First-principles data

Within LAK on r2SCAN geometries, an O atom (bonded to 2 In and 1 Ga; 2.54 Å from the defect) at an O vacancy holding two H (charge 0; as two H on metals; the missing O was bonded to 1 In and 2 Ga; nearest metals Ga at 1.9 Å, In at 2.4 Å, In at 3.1 Å, Ga at 3.3 Å and Ga at 3.4 Å) in amorphous In-Ga oxide (In:Ga = 1:2) (remark: such values missed their lab check; a learned potential made the glass; includes a lasting rearrangement of the glass) is found to have a quadrupole coupling C_Q of ¹⁷O of 3.46 MHz.